manganese nickel oxide Mn$_{2}$NiO$_{3}$ in P$\bar{3}$m1, under uniaxial strain of -0.8% in the [0001] direction / CHGNet 0.3.0 (machine-learned potential) / strain energy: 0.229 meV per atom / applied uniaxial stress (σ > 0 for tension): -0.813 GPa
Ga2PAs in P3m1, +1.5% biaxial strain in the (0001) plane / GGA-PBEsol / strain energy: 4.956 meV per atom / mean in-plane stress (negative in compression): 2.572 GPa